Calculated properties

With r²SCAN + spin-orbit coupling, we obtain for MnSrTlCl5 (space group C2/c, monoclinic) a magnetic anisotropy constant of 0.025 MJ/m³ and a magnetic anisotropy energy of 0.038 meV per magnetic atom.
With DFT-r2SCAN, we obtain for UNpN2 (space group R-3m) a states at Fermi level with spin-orbit coupling of 0.82 per eV per atom.
With r²SCAN shifted to the HSE06 gap, we obtain for VMgCuO4 (space group Cmcm, orthorhombic) a refractive index at long wavelengths of 2.28, an electronic permittivity of 5.18, a refractive index at 589 nm of 2.46, a birefringence at long wavelengths of 0.518, a birefringence at 589 nm of 0.745 and a Abbe number of 6.4.
Calculations on SnZn5Ti2 (space group Pbam, orthorhombic) with DFT-r2SCAN yield an interband ε2 (3 eV) of 10 and an interband ε2 (5 eV) of 17.
Calculations on Cr6V5Ta (space group Cmmm, orthorhombic) with DFT-r2SCAN yield a magnetisation of 0.32 T and a spin polarisation at Fermi level of -71 %.
Calculations on wurtzite-derived manganese germanium nitride with DFT-r2SCAN yield a bulk over shear modulus of 2.20, a longitudinal sound speed of 7.01 km/s, a transverse sound speed of 3.73 km/s, a mean sound speed of 4.17 km/s, a Debye temperature of 544 K and a minimum lattice thermal conductivity of 1.5 W/(m K).
Calculations on ZnCu3Si (space group R-3m, rhombohedral) with DFT-r2SCAN yield a permittivity at 633 nm (ε1) of -19 and a permittivity at 633 nm (ε2) of 21.
Calculations on Cu3P4O14 (space group P-1, triclinic) with DFT-r2SCAN yield a net magnetic moment of 0.00 μB per atom.
With DFT-HSE06, we obtain for Ag2RbCl3 (space group Immm, orthorhombic) a calculated band gap of 2.81 eV.
Calculations on Rh4Ni3Cr2 (space group C2/m, monoclinic) with DFT-r2SCAN yield an elastic constant (C46) of 0.3 GPa.
With DFT-r2SCAN, we obtain for Mo2NbSi6 (space group C222, orthorhombic) a volume of 13.7 Å³ per atom.
With DFT-r2SCAN, we obtain for Zn3CoY2 (space group Cm, monoclinic) a log moment slope with log volume of 0.74 and a hydrostatic bulk modulus of 69.9 GPa.